Computed values

GGA-PBEsol predicts that HfPd [Pm-3m] has a K0 of 168 GPa.

MACE-MPA-0 (machine-learned potential) predicts that MgCdAlGa₃Se₈ [R3m] has a K0 of 60 GPa.

r²SCAN gives GaAlO₃ [R32] a K0 of 246 GPa.

MACE-MPA-0 (machine-learned potential) gives IrWO₅ [Amm2] a K0 of 159 GPa.

GGA-PBEsol predicts that 6R-calcium digermanide [R3̄m] has a K0 of 54 GPa.

GFN1-xTB (tight binding) gives gallium phosphide [R3̄m] a K0 of 60 GPa. When GaP (zincblende, F-43m) is measured, the bulk modulus is 88.7 GPa.

GGA-PBEsol predicts that MgCdHgSe₃ [P3m1] has a K0 of 50 GPa.

MACE-MPA-0 (machine-learned potential) predicts that GdRu₃Si₂ [P6/mmm] has a K0 of 174 GPa.